Simulation summary

According to r²SCAN+rVV10, tetragonal CTe$_{2}$ in #136 (under 2 GPa pressure) has a volume of 29.9 Å³/atom.
According to WC, Sc2Ir2Zn in Immm has a density of states within about 0.2 eV of the Fermi level of 0.536 states/eV per atom.
At the r²SCAN+SOC level, cubic CdSnBi$_{2}$ in #225 (under 3 GPa pressure) shows a density of states within about 0.2 eV of the Fermi level of 0.603 states/eV per atom and a mean Fermi velocity of 7.382 10⁵ m/s.
According to hybrid DFT (HSE06), Mg4Pt2GaSn in P-6m2 (+1% uniaxial strain along [1-100], other dimensions held) has a density of states within about 0.2 eV of the Fermi level of 0.147 states/eV per atom.
According to EAM (force field), Ni7Au2 in P-62m has a bulk modulus of 135 GPa.
At the DFT-PBEsol level, hexagonal Cu$_{6}$InSn in #187 (biaxial ε$_{∥}$ = +0.75%, (0001) plane) shows a computed band gap of 0.00 eV.
According to rev-vdW-DF2, tetragonal SrZnBiF in #129 (biaxial ε$_{∥}$ = +1%, (001) plane) has a computed band gap of 0.00 eV.
According to MACE-MPA-0 (machine-learned potential), tetragonal InGa$_{2}$BAs$_{4}$ in #115 has a formation energy of -0.07 eV/atom.
At the DFT (LDA) level, tetragonal Ni$_{4}$Ag$_{3}$ in #139 shows a magnetic moment of 0.27 μB/atom.
According to PET-OMAD-S (machine-learned potential), trigonal Nb$_{4}$MoSi$_{3}$C$_{8}$ in #156 (biaxial ε$_{∥}$ = -0.8%, (0001) plane) has an energy relative to the unstrained cell of 1.567 meV/atom and a mean in-plane stress, positive in tension of -2.541 GPa.
At the DFT-PBEsol level, Mn2Ga2Si in P-3m1 (-2% biaxial strain in the (0001) plane) shows a strain normal to the (0001) plane of 0.725 %.
At the hybrid DFT (HSE06) level, trigonal Ge$_{2}$Al$_{2}$S$_{5}$ in #164 (at the lattice parameters of Ge$_{2}$Ga$_{2}$S$_{5}$) shows a computed band gap of 0.15 eV.
According to MACE-MPA-0 (machine-learned potential), C40 WAl$_{2}$ has a volume of 15.2 Å³/atom.
At the r²SCAN+D3(BJ) level, C5H10N2O6 in P21 (at 4 GPa) shows a lowest optical phonon at the zone centre (negative if imaginary) of 74.20 cm⁻¹.
At the DFT-PBEsol level, Zr2MnIr2CuAl2 in Fmm2 (+0.75% biaxial strain in the (100) plane) shows a volume of 15.0 Å³/atom.
At the DFT (r2SCAN) level, CsMg4PAs2 in P4/mmm (remark: doubtful) shows an electron effective mass of 0.36 m_e.
At the WC level, MoAu2 in P6/mmm (remark: doubtful: it includes the strain energy of another functional's geometry) shows a formation energy of 0.31 eV/atom.
According to DFT (r2SCAN), rhombohedral CsCuF$_{6}$ in #148 (biaxial ε$_{∥}$ = +1%, (10$\bar{1}$0) plane) has an energy relative to the unstrained cell of 0.291 meV/atom and a mean in-plane stress, positive in tension of 0.278 GPa.
According to EAM (force field), tetragonal Co$_{4}$Cu$_{3}$ in #139 has a shear modulus (Hill average) of 59.02 GPa, a Young's modulus (Hill average) of 155.6 GPa, an elastic constant C11 of 252.2 GPa, an elastic constant C12 of 59.97 GPa, an elastic constant C13 of 120.0 GPa and an elastic constant C33 of 179.8 GPa.
According to HSE06+D3, monoclinic ordered As$_{2}$Te$_{1.5}$S$_{1.5}$ in #8 (biaxial ε$_{∥}$ = +2.4%, (001) plane) has a volume of 26.2 Å³/atom.
According to DFT-PBEsol, rhombohedral MnSiN$_{2}$ in #166 (at the lattice parameters of MnCN$_{2}$) has a magnetic moment of 0.00 μB/atom.
According to optB86b-vdW, cubic Mo$_{3}$Sn in #223 (at the lattice parameters of Cr$_{3}$Sn) has a density of states within about 0.2 eV of the Fermi level of 0.388 states/eV per atom.
At the PET-OMat-S (machine-learned potential) level, Ti5Pt4Au in P4/mmm shows a volume of 15.8 Å³/atom.
At the DFT-PBEsol level, trigonal Ti$_{3}$Cr$_{3}$CN$_{5}$ in #156 shows a formation energy of -1.10 eV/atom.